First-principles data

According to PBE, wurtzite CuI in P63mc (+3% uniaxial strain along [0001], other dimensions held) has a lowest zone-centre optic mode frequency (negative when imaginary) of 42.79 cm^-1.
At the PET-OMat-S (machine-learned potential) level, a sheet of HfTe2 shows a lowest zone-centre optic mode frequency (negative when imaginary) of 61.32 cm^-1.
According to LDA, Ru$_{3}$NiSi$_{8}$ in Pm-3m, #221 has a lowest zone-centre optic mode frequency (negative when imaginary) of -85.30 cm^-1.
At the revPBE level, ordered Si$_{0.5}$Ge$_{0.5}$ in P-3m1, #164 shows a lowest zone-centre optic mode frequency (negative when imaginary) of 48.63 cm^-1.
According to PBEsol, InBNP in P3m1, #156 has a lowest zone-centre optic mode frequency (negative when imaginary) of 126.8 cm^-1.
At the GFN1-xTB (tight binding) level, SnSi$_{2}$Ge$_{3}$ in I-4m2, #119 (-0.75% (001) biaxial strain) shows a lowest zone-centre optic mode frequency (negative when imaginary) of 44.64 cm^-1.
At the PET-OMat-S (machine-learned potential) level, ZnHgCd$_{2}$Se$_{4}$ in Cm, #8 shows a lowest zone-centre optic mode frequency (negative when imaginary) of 26.03 cm^-1.
At the PBE level, ordered Hf$_{0.25}$Ti$_{0.75}$ in P4/mmm, #123 (strained +2.25% in shear between [110] and [001]) shows a lowest zone-centre optic mode frequency (negative when imaginary) of 96.65 cm^-1.
According to SevenNet-0 (machine-learned potential), Co$_{2}$RuTa in P4/mmm, #123 has a lowest zone-centre optic mode frequency (negative when imaginary) of 74.47 cm^-1.
According to r2SCAN, RbLaS2 in R-3m (+2.4% biaxial strain in the (10-10) plane, other dimensions held) has a lowest zone-centre optic mode frequency (negative when imaginary) of 58.09 cm^-1, an average ε$_{∞}$ of 4.208 and a mean long-wavelength refractive index of 2.051.
At the PBEsol level, InNaCs$_{2}$Cl$_{6}$ in Fm-3m, #225 shows a lowest zone-centre optic mode frequency (negative when imaginary) of 21.11 cm^-1, an average ε$_{∞}$ of 2.972, a mean long-wavelength refractive index of 1.724 and a refractive index difference n$_{e}$ − n$_{o}$ of 0.000.
According to PBE, In$_{2}$SrSbP in P6$_{3}$mc, #186 has a lowest zone-centre optic mode frequency (negative when imaginary) of 27.51 cm^-1.
According to PBE, a sheet of HfSe2 has a lowest zone-centre optic mode frequency (negative when imaginary) of 89.39 cm^-1.
At the PBE level, TaBiPb$_{2}$O$_{6}$ in P4/mmm, #123 shows a lowest zone-centre optic mode frequency (negative when imaginary) of -243.7 cm^-1.
At the PET-MAD-S 1.6 (machine-learned potential) level, a two-dimensional structure of In$_{3}$BiSe$_{2}$Te$_{4}$ shows a lowest zone-centre optic mode frequency (negative when imaginary) of -60.79 cm^-1.
At the LDA level, InSc$_{2}$N$_{3}$ in I4/mmm, #139 shows a lowest zone-centre optic mode frequency (negative when imaginary) of 132.0 cm^-1.